Relaxed structures from a DFT study of interstitial H in amorphous In-Sc oxide (In:Sc = 5:1)

They can include metastable forms and reference structures, such as a clean host or a free molecule. Learned potentials proposed many of the starting structures, and made any amorphous part.

A periodic cell (HIn50O90Sc10, charge +1), relaxed in HSE06:
151
Lattice="12.4882 0 0 0 12.4882 0 0 0 12.4882" pbc="T T T"
Sc 8.781 10.724 0.036
In 4.157 1.532 0.17
O 5.697 12.473 0.237
In 1.097 0.778 0.387
O 11.468 0.003 0.45
O 11.401 6.924 0.685
In 7.163 7.451 0.848
In 0.883 7.695 0.99
O 1.484 11.176 1.009
In 7.277 1.142 1.12
O 6.97 5.237 1.051
O 10.281 9.603 1.134
O 9.139 2.228 1.185
Sc 5.848 10.592 1.239
O 11.39 3.661 1.373
O 0.926 5.54 1.394
O 2.9 7.473 1.454
O 5.496 8.53 1.637
O 2.937 0.921 1.717
In 9.214 4.398 1.659
O 7.807 11.414 1.659
O 5.457 2.303 1.831
In 2.92 5.248 1.79
In 11.994 10.782 1.781
In 10.904 1.518 1.929
O 0.397 1.303 2.305
O 8.282 7.905 2.497
In 10.398 7.896 2.467
In 6.053 4.152 2.62
O 0.033 8.753 2.584
In 2.831 11.585 2.684
O 10.394 5.749 2.923
O 5.152 11.607 2.876
O 10.595 11.97 2.917
In 12.313 4.632 2.953
O 4.53 5.585 3.112
In 4.137 7.829 3.215
O 7.513 1.09 3.324
In 1.921 1.968 3.437
O 2.255 3.976 3.395
O 8.006 3.997 3.417
O 0.81 11.226 3.607
In 8.569 11.74 3.623
In 5.322 1.173 3.737
O 3.371 9.862 3.717
O 10.912 2.498 3.894
In 1.366 9.285 4.226
O 3.227 0.636 4.299
O 2.441 7.422 4.426
In 11.864 0.061 4.52
In 8.918 2.324 4.488
O 5.43 3.287 4.49
In 7.827 8.217 4.5
O 10.134 8.258 4.543
O 5.626 8.274 4.588
O 7.485 10.358 4.735
In 5.242 10.572 4.73
O 12.267 4.994 4.94
In 3.738 4.432 5.037
O 9.611 0.386 5.109
In 10.32 5.94 5.07
O 0.662 1.574 5.244
O 8.223 6.261 5.265
O 5.547 0.14 5.537
In 7.066 4.559 5.543
Sc 11.775 3.181 5.827
O 9.924 4.035 5.948
O 0.475 8.67 5.961
O 7.721 2.64 6.177
O 11.667 11.269 6.172
In 2.481 0.673 6.315
O 5.302 5.485 6.291
Sc 1.787 7.131 6.33
Sc 11.019 8.922 6.283
O 3.078 2.661 6.431
O 2.495 5.303 6.396
O 2.338 11.063 6.545
In 5.335 7.681 6.607
O 7.395 8.222 6.726
O 5.321 10.013 6.745
In 6.324 1.315 6.98
O 10.532 7.014 6.951
O 9.484 10.044 7.027
In 7.395 10.345 7.043
In 10.02 12.34 7.049
O 3.343 8.096 7.313
O 10.748 1.916 7.357
Sc 8.596 6.768 7.436
O 7.843 12.406 7.438
O 7.644 4.994 7.634
O 0.171 3.891 7.701
In 0.586 10.894 7.681
In 9.114 3.359 7.822
Sc 2.318 3.867 7.772
In 3.669 10.227 8.022
O 0.905 0.494 8.069
O 5.681 2.858 8.184
O 3.82 0.005 8.291
Sc 5.741 4.913 8.393
O 1.176 6.802 8.411
O 11.817 9.387 8.441
H 4.668 0.229 8.738
O 5.511 7.012 8.694
In 12.218 2.147 8.876
In 11.982 5.582 8.949
O 10.021 4.843 9.093
In 3.379 6.904 9.094
In 9.795 9.641 9.078
O 10.245 11.927 9.073
O 3.598 4.832 9.162
O 7.73 10.237 9.218
O 8.491 7.599 9.295
O 8.402 2.129 9.421
O 1.877 2.63 9.416
O 1.917 10.174 9.355
In 8.161 12.374 9.571
O 6.095 0.31 9.707
In 2.283 0.628 9.678
O 4.929 9.732 9.678
In 0.691 8.362 9.813
In 6.636 8.491 9.995
In 6.324 2.379 10.12
O 6.853 4.781 10.202
O 11.443 7.175 10.265
In 8.768 5.811 10.523
O 11.166 1.818 10.636
O 0.588 4.755 10.711
O 2.674 7.737 10.796
O 0.729 12.268 10.925
Sc 11.117 12.264 10.95
Sc 2.537 3.897 10.963
O 10.218 10.161 11.048
In 5.257 11.322 10.961
O 4.624 2.993 11.207
O 3.42 12.428 11.22
In 9.284 2.439 11.405
O 8.957 0.051 11.556
O 5.851 7.163 11.607
In 2.083 10.586 11.557
In 10.652 8.3 11.846
In 5.673 4.849 11.88
O 0.532 9.05 11.878
O 7.25 2.51 11.973
O 9.688 4.522 11.993
O 8.748 7.335 11.991
O 6.971 9.96 11.995
O 2.123 2.45 12.213
In 11.839 4.988 12.297
In 4.103 8.048 12.31
O 3.68 5.142 12.385
O 4.032 10.13 12.442

A periodic cell (HIn50O90Sc10, charge +1), relaxed in r2SCAN:
151
Lattice="12.4882 0 0 0 12.4882 0 0 0 12.4882" pbc="T T T"
Sc 8.803 10.693 0.045
In 4.194 1.557 0.18
O 5.728 12.468 0.168
In 1.147 0.833 0.368
O 11.54 0.002 0.47
O 11.41 6.95 0.742
In 7.195 7.465 0.85
O 7.079 5.223 1.03
O 1.523 11.184 1.002
In 7.296 1.113 1.139
In 0.875 7.779 1.1
O 9.147 2.215 1.19
O 10.28 9.62 1.165
Sc 5.85 10.589 1.165
O 11.365 3.687 1.396
O 0.935 5.575 1.351
O 2.893 7.502 1.475
O 5.5 8.546 1.61
O 2.98 0.913 1.73
In 9.227 4.412 1.669
In 2.936 5.232 1.663
O 7.8 11.405 1.65
In 12.028 10.8 1.813
In 10.926 1.521 1.919
O 5.489 2.256 1.855
O 0.445 1.508 2.241
O 8.313 7.888 2.508
In 10.442 7.913 2.526
In 6.117 4.117 2.589
In 2.912 11.547 2.63
O 0.044 8.859 2.7
In 12.408 4.608 2.943
O 4.639 5.607 2.859
O 10.426 5.74 2.933
O 5.136 11.553 2.856
O 10.607 11.983 2.907
In 4.162 7.858 3.18
O 2.24 4.031 3.322
O 7.515 1.046 3.352
In 1.998 1.978 3.445
O 8.037 3.922 3.443
O 0.856 11.476 3.589
In 8.59 11.684 3.614
In 5.364 1.204 3.832
O 3.292 9.808 3.797
O 10.948 2.3 3.988
O 3.288 0.65 4.357
In 11.817 0.193 4.548
O 5.319 3.388 4.472
In 7.84 8.137 4.521
In 8.897 2.249 4.582
O 2.938 6.958 4.608
O 10.094 8.159 4.613
O 5.67 8.285 4.557
In 1.349 9.771 4.64
In 5.317 10.538 4.717
In 3.724 4.907 4.82
O 7.538 10.304 4.759
O 12.237 4.924 4.946
O 9.596 0.289 5.143
In 10.278 5.839 5.052
O 0.781 1.626 5.309
O 8.179 6.149 5.29
O 5.609 0.055 5.556
In 6.969 4.429 5.571
O 0.453 8.351 5.748
Sc 11.795 3.138 5.861
O 9.867 3.914 5.921
O 11.752 11.168 6.093
O 7.592 2.478 6.246
In 2.486 0.519 6.338
O 2.315 5.061 6.325
O 5.241 5.52 6.309
Sc 1.826 6.998 6.311
Sc 11.057 8.777 6.306
O 2.129 10.829 6.426
In 5.318 7.685 6.591
O 7.418 8.142 6.741
O 5.335 9.956 6.746
O 3.201 2.489 6.85
O 10.575 6.863 7.009
In 10.06 12.215 7.048
O 9.549 9.95 7.053
In 7.442 10.255 7.057
In 6.208 1.036 7.248
O 3.317 8.078 7.323
O 10.748 1.831 7.356
H 4.052 2.476 7.351
Sc 8.585 6.628 7.448
O 7.917 12.297 7.467
O 7.567 4.888 7.621
O 0.083 3.861 7.742
In 9.057 3.247 7.802
In 0.487 10.926 7.834
Sc 2.19 3.937 7.881
O 0.88 0.482 8.046
In 3.655 10.242 7.989
O 3.736 12.413 8.037
O 5.548 2.805 8.191
Sc 5.689 4.895 8.405
O 1.19 6.715 8.392
O 11.851 9.253 8.398
O 5.526 6.998 8.713
In 11.863 5.624 8.847
In 12.193 2.096 8.923
O 9.917 4.84 9.018
In 3.413 6.936 9.122
In 9.818 9.474 9.105
O 10.392 11.867 9.069
O 3.559 4.841 9.157
O 7.777 10.187 9.244
O 8.501 7.557 9.272
O 8.411 2.083 9.447
O 1.898 10.157 9.356
In 2.423 0.629 9.54
O 1.821 2.611 9.501
O 6.197 0.315 9.611
In 8.261 12.317 9.594
O 4.924 9.713 9.663
In 0.713 8.286 9.841
In 6.654 8.486 10.026
In 6.328 2.371 10.131
O 6.854 4.747 10.178
O 11.389 7.177 10.253
In 8.769 5.799 10.54
O 11.17 1.802 10.696
O 0.574 4.795 10.674
O 2.652 7.762 10.804
In 5.247 11.378 10.85
O 0.787 12.315 10.892
Sc 2.504 3.943 10.98
O 10.245 10.152 11.04
Sc 11.174 12.236 10.977
O 3.45 0.004 11.194
O 4.63 3.025 11.217
In 9.287 2.431 11.433
In 2.084 10.605 11.533
O 9.003 0.035 11.582
O 5.878 7.148 11.611
In 5.711 4.854 11.886
In 10.688 8.315 11.891
O 0.506 9.056 11.894
O 7.24 2.52 11.999
O 9.715 4.523 11.975
O 8.767 7.359 11.973
O 7.009 9.902 11.988
In 11.853 5.017 12.295
O 3.701 5.29 12.257
In 4.106 8.033 12.31
O 2.176 2.588 12.351
O 4.043 10.143 12.404

A periodic cell (HIn50O90Sc10, charge +1), relaxed in HSE06:
151
Lattice="12.4882 0 0 0 12.4882 0 0 0 12.4882" pbc="T T T"
Sc 8.837 10.684 0.078
O 5.735 12.437 0.144
In 4.201 1.548 0.191
In 1.156 0.81 0.381
O 11.544 12.485 0.476
O 11.422 6.961 0.746
In 7.199 7.546 0.798
O 7.045 5.228 1.013
O 1.531 11.186 1.02
In 7.308 1.106 1.14
In 0.87 7.796 1.11
Sc 5.86 10.59 1.148
O 9.168 2.206 1.193
O 10.299 9.614 1.156
O 11.366 3.705 1.429
O 0.931 5.596 1.387
O 2.887 7.508 1.463
O 5.465 8.552 1.601
O 7.81 11.445 1.649
O 2.992 0.915 1.746
In 9.224 4.41 1.656
In 2.928 5.252 1.677
In 12.029 10.808 1.83
In 10.939 1.522 1.928
O 5.508 2.246 1.854
O 0.453 1.504 2.235
O 8.295 7.911 2.485
In 10.422 7.921 2.516
In 6.118 4.125 2.573
O 0.038 8.87 2.694
In 2.906 11.562 2.657
O 4.628 5.604 2.86
O 10.409 5.758 2.935
O 5.131 11.541 2.856
O 10.607 11.989 2.92
In 12.395 4.647 2.956
In 4.154 7.872 3.175
O 2.25 4.025 3.324
O 7.514 1.058 3.36
O 8.041 3.926 3.417
In 1.984 1.984 3.454
O 0.844 11.469 3.607
In 8.585 11.706 3.621
In 5.361 1.214 3.824
O 3.276 9.815 3.797
O 10.951 2.286 4.001
O 3.281 0.667 4.365
O 5.338 3.409 4.46
In 7.829 8.157 4.495
O 5.661 8.304 4.549
In 11.809 0.189 4.562
In 8.904 2.261 4.565
O 2.942 6.965 4.609
O 10.074 8.204 4.582
In 1.346 9.762 4.638
In 5.327 10.554 4.714
In 3.735 4.921 4.81
O 7.533 10.322 4.753
O 12.22 4.926 4.945
In 10.257 5.85 5.048
O 9.583 0.3 5.151
O 0.776 1.618 5.314
O 8.161 6.171 5.269
O 5.606 0.091 5.558
In 6.979 4.455 5.559
O 0.45 8.352 5.752
Sc 11.785 3.142 5.859
O 9.874 3.928 5.915
O 11.729 11.185 6.109
O 7.62 2.52 6.227
In 2.48 0.503 6.346
O 2.346 5.061 6.332
O 5.255 5.529 6.302
Sc 1.823 6.99 6.309
Sc 11.034 8.785 6.287
O 2.111 10.824 6.42
In 5.304 7.692 6.573
O 7.388 8.164 6.725
O 5.32 9.972 6.734
O 3.212 2.453 6.874
O 10.504 6.909 6.948
O 9.529 9.951 7.055
In 7.427 10.26 7.065
In 10.05 12.225 7.053
In 6.285 1.097 7.197
O 3.316 8.067 7.323
O 10.74 1.843 7.351
H 4.058 2.439 7.375
Sc 8.561 6.68 7.433
O 7.912 12.294 7.474
O 7.587 4.911 7.62
In 9.078 3.281 7.802
O 0.101 3.848 7.751
In 0.486 10.907 7.823
Sc 2.208 3.911 7.87
In 3.642 10.229 7.989
O 0.841 0.461 8.059
O 3.66 12.37 8.072
O 5.578 2.807 8.185
Sc 5.707 4.9 8.393
O 1.192 6.699 8.399
O 11.84 9.257 8.399
O 5.517 6.995 8.698
In 12.183 2.081 8.906
O 9.966 4.828 9.043
In 11.932 5.558 8.955
O 3.566 4.821 9.149
In 3.41 6.906 9.106
In 9.815 9.518 9.1
O 10.362 11.857 9.071
O 8.493 7.553 9.282
O 7.769 10.189 9.257
O 8.419 2.098 9.43
O 1.891 10.14 9.355
O 1.819 2.601 9.49
O 6.203 0.332 9.618
In 2.372 0.612 9.554
O 4.954 9.744 9.647
In 8.248 12.325 9.601
In 0.726 8.289 9.835
In 6.644 8.479 10.004
In 6.34 2.381 10.134
O 6.844 4.745 10.186
O 11.449 7.154 10.277
In 8.771 5.768 10.527
O 11.168 1.776 10.671
O 0.577 4.76 10.73
O 2.68 7.75 10.777
In 5.182 11.429 10.806
O 0.78 12.285 10.91
Sc 2.524 3.899 10.986
O 10.255 10.121 11.043
Sc 11.164 12.225 10.982
O 3.424 0.027 11.201
O 4.661 3.022 11.244
In 9.304 2.411 11.428
In 2.067 10.598 11.547
O 9.026 0.004 11.565
O 5.854 7.163 11.597
In 5.687 4.897 11.88
In 10.676 8.283 11.875
O 0.546 9.044 11.893
O 7.279 2.451 11.982
O 9.728 4.494 11.976
O 8.802 7.272 11.984
O 7.102 9.764 12.114
O 2.186 2.535 12.325
In 11.852 5.024 12.334
O 3.674 5.243 12.272
In 4.095 8.055 12.304
O 4.05 10.151 12.355

A periodic cell (HIn50O90Sc10, charge -1), relaxed in r2SCAN:
151
Lattice="12.4882 0 0 0 12.4882 0 0 0 12.4882" pbc="T T T"
Sc 8.736 10.674 0.066
O 5.677 0.057 0.203
In 4.176 1.595 0.174
In 1.108 0.832 0.332
O 11.497 12.478 0.467
O 11.396 6.927 0.745
In 7.218 7.57 0.932
O 1.505 11.189 0.979
In 7.257 1.198 1.137
O 6.99 5.279 1.084
In 0.861 7.725 1.082
O 9.13 2.27 1.212
O 10.28 9.589 1.212
Sc 5.923 10.567 1.158
H 7.675 9.401 1.272
O 11.376 3.658 1.389
O 0.923 5.525 1.383
O 2.86 7.462 1.491
O 5.392 8.51 1.645
O 7.846 11.641 1.589
O 2.936 0.925 1.684
In 9.22 4.463 1.715
In 2.919 5.214 1.749
In 12.027 10.78 1.808
In 10.887 1.512 1.936
O 5.443 2.348 1.867
O 0.408 1.422 2.238
In 10.432 7.862 2.537
O 8.356 7.399 2.647
In 2.933 11.56 2.578
In 6.082 4.196 2.654
O 0.053 8.8 2.692
O 5.224 11.609 2.812
O 10.602 11.971 2.918
In 12.391 4.537 2.986
O 10.518 5.695 2.993
O 4.485 5.575 3.131
In 4.096 7.821 3.237
O 7.517 1.123 3.377
In 1.954 1.919 3.431
O 2.205 3.966 3.379
O 8.028 3.986 3.467
O 0.854 11.334 3.588
In 8.563 11.748 3.597
O 3.418 9.891 3.716
In 5.384 1.19 3.812
O 10.921 2.386 3.959
O 3.298 0.615 4.281
In 1.44 9.489 4.43
In 11.833 0.097 4.54
O 5.424 3.305 4.505
O 2.424 7.507 4.481
In 7.838 8.103 4.53
In 8.887 2.297 4.61
O 5.646 8.214 4.574
O 10.117 8.211 4.607
O 7.527 10.287 4.669
In 5.304 10.553 4.668
In 3.709 4.429 5.043
O 12.289 4.909 5.003
O 9.591 0.333 5.135
In 10.327 5.85 5.105
O 0.711 1.554 5.252
O 8.235 6.158 5.371
O 5.614 0.059 5.551
In 7.016 4.455 5.631
Sc 11.801 3.113 5.872
O 9.898 3.932 5.964
O 0.439 8.661 6.018
O 11.659 11.239 6.155
In 2.528 0.617 6.29
O 7.606 2.519 6.297
O 5.262 5.483 6.328
Sc 1.768 7.141 6.35
Sc 10.999 8.871 6.319
O 3.07 2.691 6.38
O 2.454 5.31 6.398
O 2.229 10.915 6.379
In 5.335 7.68 6.617
O 7.426 8.182 6.734
O 5.341 9.969 6.692
O 10.586 6.922 7.009
O 9.497 10.026 7.042
In 7.412 10.33 7.008
In 10.001 12.3 7.073
In 5.998 1.064 7.312
O 3.33 8.119 7.307
O 10.763 1.868 7.399
Sc 8.611 6.685 7.48
O 7.831 12.38 7.466
O 0.174 3.863 7.726
O 7.602 4.951 7.689
In 0.552 10.872 7.689
In 9.056 3.279 7.84
Sc 2.325 3.864 7.769
In 3.671 10.318 7.925
O 3.83 0.08 7.968
O 0.909 0.478 8.025
O 5.587 2.9 8.244
Sc 5.693 4.926 8.435
O 1.161 6.816 8.433
O 11.789 9.353 8.486
O 5.504 7.05 8.722
In 12.253 2.112 8.929
In 11.934 5.598 8.901
O 9.965 4.863 9.053
In 3.37 6.976 9.109
In 9.764 9.579 9.113
O 10.284 11.902 9.092
O 3.567 4.886 9.168
O 7.724 10.227 9.172
O 8.495 7.621 9.295
O 1.907 10.207 9.318
O 1.918 2.617 9.431
In 2.431 0.602 9.508
O 8.424 2.131 9.49
O 6.145 0.399 9.627
O 4.87 9.795 9.6
In 8.187 12.357 9.607
In 0.666 8.354 9.853
In 6.599 8.561 10.002
In 6.342 2.446 10.155
O 6.861 4.823 10.22
O 11.411 7.142 10.311
In 8.784 5.851 10.553
O 11.198 1.837 10.697
O 0.579 4.758 10.684
O 2.641 7.8 10.819
Sc 2.539 3.95 10.948
In 5.252 11.415 10.872
O 0.76 12.325 10.881
Sc 11.123 12.255 10.974
O 10.196 10.17 11.081
O 3.424 0.004 11.176
O 4.62 3.077 11.228
In 9.297 2.449 11.461
In 2.095 10.613 11.517
O 8.998 0.086 11.569
O 5.894 7.242 11.631
O 6.875 10.219 11.737
In 5.71 4.918 11.917
In 10.677 8.323 11.901
O 0.48 9.07 11.914
O 7.239 2.608 12.017
O 9.7 4.558 12.013
O 8.76 7.394 11.992
O 2.143 2.585 12.3
In 11.854 4.993 12.309
O 3.698 5.293 12.339
In 4.088 8.039 12.352
O 4.026 10.151 12.421

A periodic cell (HIn50O90Sc10, charge -1), relaxed in HSE06:
151
Lattice="12.4882 0 0 0 12.4882 0 0 0 12.4882" pbc="T T T"
Sc 8.734 10.67 0.054
O 5.674 0.055 0.217
In 4.179 1.584 0.187
In 1.115 0.816 0.345
O 11.505 12.477 0.47
O 11.406 6.933 0.737
In 7.208 7.563 0.921
O 1.508 11.191 0.994
In 7.264 1.19 1.149
O 6.918 5.291 1.069
In 0.867 7.738 1.056
O 9.165 2.238 1.21
H 7.68 9.391 1.232
O 10.293 9.582 1.192
Sc 5.921 10.582 1.155
O 11.39 3.675 1.433
O 0.928 5.551 1.408
O 2.866 7.476 1.472
O 5.391 8.529 1.637
O 7.853 11.631 1.588
O 2.939 0.926 1.699
In 9.26 4.414 1.727
In 2.92 5.242 1.765
In 12.023 10.783 1.802
O 5.459 2.338 1.881
In 10.902 1.496 1.962
O 0.416 1.423 2.235
In 10.409 7.87 2.523
In 6.084 4.195 2.647
O 8.336 7.432 2.639
In 2.915 11.577 2.611
O 0.056 8.798 2.661
O 5.212 11.603 2.825
O 10.609 11.963 2.93
In 12.403 4.596 2.998
O 10.508 5.718 2.998
O 4.482 5.578 3.131
In 4.103 7.837 3.227
O 7.515 1.109 3.38
In 1.938 1.93 3.442
O 2.211 3.966 3.377
O 8.038 3.967 3.429
O 0.84 11.31 3.596
In 8.563 11.742 3.596
O 3.4 9.899 3.723
In 5.382 1.195 3.814
O 10.895 2.356 3.981
O 3.286 0.638 4.289
In 1.411 9.433 4.362
O 5.431 3.325 4.5
O 2.432 7.5 4.466
In 7.829 8.114 4.522
In 11.833 0.071 4.556
In 8.873 2.279 4.615
O 5.635 8.223 4.577
O 10.099 8.256 4.575
O 7.515 10.295 4.665
In 5.298 10.565 4.675
In 3.713 4.432 5.043
O 12.26 4.893 5
O 9.575 0.311 5.14
In 10.301 5.846 5.104
O 0.697 1.542 5.25
O 8.211 6.158 5.354
O 5.596 0.087 5.559
In 7.014 4.46 5.643
Sc 11.775 3.103 5.866
O 9.891 3.938 5.971
O 0.431 8.639 5.972
O 11.656 11.246 6.177
In 2.536 0.628 6.301
O 7.614 2.538 6.292
O 5.269 5.481 6.341
Sc 1.783 7.155 6.35
Sc 10.992 8.88 6.292
O 3.054 2.703 6.381
O 2.455 5.32 6.384
O 2.237 10.945 6.425
In 5.329 7.684 6.612
O 7.408 8.191 6.72
O 5.34 9.984 6.689
O 10.526 6.961 6.955
O 9.492 10.022 7.038
In 7.411 10.328 7.011
In 9.993 12.3 7.075
In 6.002 1.067 7.325
O 3.339 8.115 7.31
O 10.755 1.867 7.393
Sc 8.589 6.716 7.472
O 7.822 12.374 7.471
O 0.166 3.858 7.74
O 7.614 4.963 7.699
In 0.559 10.884 7.699
In 9.062 3.296 7.846
Sc 2.312 3.877 7.76
In 3.677 10.338 7.933
O 3.828 0.104 7.982
O 0.905 0.478 8.051
O 5.623 2.897 8.26
Sc 5.703 4.923 8.434
O 1.161 6.805 8.433
O 11.802 9.36 8.473
O 5.505 7.047 8.714
In 12.248 2.1 8.914
In 11.973 5.564 8.975
O 9.992 4.861 9.08
In 3.378 6.961 9.098
In 9.777 9.592 9.099
O 10.28 11.895 9.089
O 3.569 4.879 9.16
O 7.738 10.221 9.166
O 8.489 7.611 9.302
O 1.912 10.203 9.326
O 1.919 2.625 9.416
In 2.432 0.62 9.518
O 8.438 2.141 9.487
O 6.166 0.405 9.643
O 4.893 9.819 9.585
In 8.192 12.356 9.604
In 0.686 8.364 9.841
In 6.597 8.568 9.988
In 6.361 2.449 10.174
O 6.848 4.821 10.24
O 11.45 7.155 10.309
In 8.774 5.824 10.553
O 11.201 1.815 10.676
O 0.578 4.742 10.734
O 2.666 7.784 10.799
In 5.256 11.426 10.87
O 0.767 12.317 10.896
Sc 2.549 3.919 10.954
Sc 11.127 12.248 10.976
O 10.191 10.14 11.073
O 3.435 0.005 11.163
O 4.647 3.071 11.253
In 9.317 2.425 11.46
In 2.091 10.632 11.52
O 9.022 0.057 11.55
O 5.872 7.264 11.623
O 6.869 10.237 11.733
In 5.663 4.96 11.905
In 10.661 8.298 11.887
O 0.516 9.069 11.9
O 7.283 2.547 12.015
O 9.71 4.536 12.032
O 8.762 7.347 11.997
O 2.156 2.532 12.267
In 11.853 4.993 12.344
O 3.656 5.245 12.347
In 4.083 8.08 12.341
O 4.021 10.166 12.4

A periodic cell (HIn50O90Sc10, charge -1), relaxed in r2SCAN:
151
Lattice="12.4882 0 0 0 12.4882 0 0 0 12.4882" pbc="T T T"
Sc 8.8 10.726 0.076
O 5.718 0.009 0.174
In 4.19 1.595 0.174
In 1.141 0.862 0.323
O 11.538 0.013 0.471
O 11.396 6.963 0.765
In 7.169 7.519 0.848
O 1.521 11.207 0.944
In 7.29 1.139 1.127
O 6.989 5.292 1.084
In 0.871 7.745 1.11
O 9.133 2.228 1.189
O 10.28 9.624 1.208
Sc 5.842 10.605 1.187
O 11.309 3.715 1.312
O 0.916 5.544 1.381
O 2.887 7.495 1.49
O 2.954 0.919 1.689
In 9.197 4.411 1.676
O 5.471 8.559 1.653
O 7.79 11.407 1.677
In 2.91 5.224 1.766
In 12.046 10.807 1.781
In 10.909 1.531 1.933
O 5.475 2.307 1.851
O 0.438 1.692 2.123
O 8.291 7.897 2.519
In 10.415 7.864 2.521
In 6.059 4.179 2.638
In 2.918 11.562 2.599
O 0.042 8.846 2.695
O 5.19 11.62 2.835
In 12.345 4.492 2.928
O 10.4 5.708 2.936
O 10.583 12.036 2.865
O 4.5 5.598 3.122
O 7.538 1.075 3.344
In 4.082 7.855 3.254
In 1.939 1.906 3.441
O 2.231 3.958 3.381
O 8 3.956 3.44
O 0.907 11.44 3.522
In 8.577 11.724 3.633
In 5.379 1.184 3.806
O 3.388 9.907 3.768
O 10.89 2.434 3.913
O 3.303 0.634 4.307
H 10.9 10.039 4.253
O 5.406 3.293 4.489
O 2.399 7.538 4.463
In 7.819 8.12 4.53
In 1.34 9.553 4.492
In 11.795 0.002 4.582
In 8.884 2.285 4.594
O 10.087 8.041 4.625
O 5.635 8.237 4.593
O 7.531 10.299 4.733
In 5.289 10.559 4.707
O 12.24 4.881 4.933
In 3.691 4.419 5.028
O 11.4 10.395 4.999
In 10.276 5.81 5.059
O 9.642 0.314 5.176
O 0.654 1.518 5.226
O 8.164 6.149 5.324
O 5.656 0.055 5.536
In 6.983 4.432 5.619
Sc 11.785 3.107 5.853
O 9.865 3.909 5.943
O 0.445 8.554 6.078
In 2.495 0.631 6.3
O 7.59 2.496 6.277
O 5.248 5.481 6.337
Sc 1.828 7.153 6.344
O 3.043 2.697 6.379
O 2.445 5.304 6.379
Sc 11.017 8.75 6.367
O 2.094 10.93 6.382
In 5.363 7.693 6.635
O 7.467 8.204 6.745
O 5.354 9.986 6.742
O 10.578 6.803 7.038
In 7.455 10.353 7.018
O 9.58 10.078 7.071
In 10.114 12.314 7.136
In 6.028 1.056 7.292
O 3.363 8.14 7.324
O 10.763 1.917 7.456
Sc 8.591 6.653 7.469
O 7.88 12.393 7.484
O 0.179 3.894 7.691
O 7.592 4.928 7.674
In 0.407 11.004 7.729
In 9.047 3.268 7.837
Sc 2.32 3.887 7.764
O 3.835 0.052 7.947
In 3.623 10.315 7.923
O 0.955 0.601 8.036
O 5.587 2.876 8.24
Sc 5.678 4.908 8.427
O 1.186 6.805 8.447
O 11.753 9.293 8.5
O 5.528 7.044 8.72
In 11.902 5.626 8.828
In 12.277 2.206 8.972
O 9.956 4.832 9.059
In 3.383 6.978 9.115
In 9.75 9.592 9.141
O 3.591 4.896 9.167
O 7.705 10.231 9.235
O 10.233 11.914 9.178
O 8.501 7.604 9.288
O 1.864 10.239 9.301
O 1.949 2.664 9.442
In 2.475 0.654 9.502
O 8.409 2.126 9.501
O 4.876 9.769 9.636
In 8.185 12.382 9.624
O 6.141 0.373 9.659
In 0.669 8.342 9.849
In 6.61 8.521 10.002
In 6.337 2.437 10.155
O 6.851 4.812 10.214
O 11.436 7.067 10.376
In 8.775 5.841 10.535
O 11.185 1.852 10.711
O 0.557 4.713 10.652
O 2.65 7.825 10.812
In 5.242 11.384 10.871
O 0.769 12.364 10.86
Sc 2.528 3.977 10.953
Sc 11.167 12.295 10.988
O 10.232 10.183 11.095
O 3.442 0.01 11.172
O 4.629 3.074 11.224
In 9.289 2.475 11.456
In 2.078 10.627 11.485
O 8.948 0.08 11.641
O 5.853 7.199 11.609
In 5.694 4.889 11.911
In 10.684 8.334 11.899
O 0.486 9.067 11.915
O 7.226 2.589 12.028
O 9.656 4.566 11.985
O 8.762 7.386 12.002
O 7.004 9.927 12.003
In 11.822 5.065 12.247
O 2.199 2.583 12.279
In 4.086 8.055 12.343
O 3.692 5.296 12.352
O 4.041 10.169 12.415
